Simulation summary

Compound  System  Method  Remark  low-temperature edge of the ALD window for temperatures scanned from 50 to 400 °C [°C]
thermal ALD of rhodium on Rh(211) with [RhCl(CO)2]2 as the precursor, followed by O3 and then H2  doses: 10 Pa for 2 s then 100 Pa for 10 s then 100 Pa for 10 s, with 5 s purges  a mean-field microkinetic model on rev-vdW-DF2 (worse than guessing on published processes)  this model missed its lab check; every site acts as a step edge in the model; the model has no sink for the precursor's carbon, so any that stays limits growth; the film may be impure; by-products leave only because the model's crowding weakens their binding  50